DFT results

r²SCAN run on Li2Na2HfTe4 (space group C222) (remark: doubtful) finished: average electron effective mass = 1.37 m_0
r2SCAN+rVV10 run on Sn2SiGe3 (space group P3m1) finished: atomic volume = 26.0 Å³/atom
LDA run on CaH4O2Br2 (space group C2/m) (remark: doubtful: it includes the strain energy of another functional's geometry) finished: formation energy = -1.65 eV atom⁻¹
LDA run on SnGe5 (space group Imm2), under biaxial strain of +3% in the (010) plane finished: N(E) within ~0.2 eV of E_F = 0.043 states/eV per atom, ΔE vs. the undeformed cell = 18.87 meV per atom, direction-averaged in-plane stress σ_ip (positive for tension) = 4.006 GPa
r2SCAN+D3(BJ) run on ScAlCl6 (space group C2) finished: atomic volume = 24.1 Å³/atom
PET-OMat-S (machine-learned potential) run on LiPd2Sn (space group Fm-3m) (remark: without LO-TO splitting) finished: top zone-centre optical mode = 336 cm⁻¹
HSE06 run on ordered Mg0.2Zn0.8Se0.4Te0.6 (space group R3m) finished: computed energy gap = 1.68 eV
r2SCAN+D3(BJ)-ATM run on Ca2ThTe2S2 (space group Cmmm) finished: direction-averaged hole mass m_h (harmonic mean) = 0.395 m_0, highest phonon frequency at q = 0 for the cell used in the calculation = 256.0 cm⁻¹, mixing enthalpy with respect to Cmmm Ca2ThTe4 and Cmmm Ca2ThS4 = 42.37 meV per atom
HSE06 run on ordered TiS0.25Te1.75 (space group P3m1), lattice fixed to that of Mo4STe7 finished: N(E) within ~0.4 eV of E_F = 0.259 states/eV per atom
LDA run on Ba2PdH4 (space group I4/mmm) finished: computed energy gap = 1.49 eV
PBEsol run on Rh6CuNiAl4 (space group I4/mmm), under biaxial strain of -0.75% in the (100) plane (remark: without LO-TO splitting) finished: top zone-centre optical mode = 379 cm⁻¹
HISS run on ordered CdGeAs0.5P1.5 (space group C2) finished: direction-averaged hole mass m_h (harmonic mean) = 0.214 m_0, mixing enthalpy with respect to I-42d CdGeP2 and I-42d CdGeAs2 = 3.567 meV per atom